According to HSE06, the (100) surface of Ag2Cu3 (space group P4/nmm) (11.5 Å film) has a work function of 4.1 eV.
At the HISS level, a (100)-oriented tetragonal HfNi2Si2 surface (space group P4/nmm, tetragonal) (7.4 Å film) shows a work function of 4.5 eV.
At the PBEsol level, a (10-10)-oriented rhombohedral Sn3BiTe4 surface (space group R-3m, rhombohedral) (5.3 Å film) shows a work function of 3.9 eV.
According to r2SCAN+SOC, a (100)-oriented orthorhombic ZrIrP surface (space group Pnma, orthorhombic) (9.7 Å film) has a work function of 4.6 eV.
According to r²SCAN, a (110)-oriented tetragonal Sc5Ir4In surface (space group P4/mmm, tetragonal) (6.6 Å film) has a work function of 3.9 eV.
At the SG4 level, the (11-20) surface of Hf4BiAsP2 (space group P-6m2) (9.3 Å film) shows a work function of 3.9 eV.
According to r2SCAN+rVV10, a (110)-oriented tetragonal CoPtCuAl5 surface (space group P4mm, tetragonal) (6.0 Å film) (remark: doubtful) has a work function of 4.7 eV.
At the PBEsol level, a (010)-oriented orthorhombic Pt5NiGeSi2 surface (space group Amm2, orthorhombic) (5.8 Å film) shows a work function of 5.3 eV.